Computed values

Task: estimate the HSE06's form, relaxed result for monoclinic Ga2O3 (share: 35.5).
Answer: hybrid-functional self-trapping energy of a hole at the hybrid-relaxed geometry 0.64 eV and self-trapped hole level depth (hybrid functional, relaxed) 2.15 eV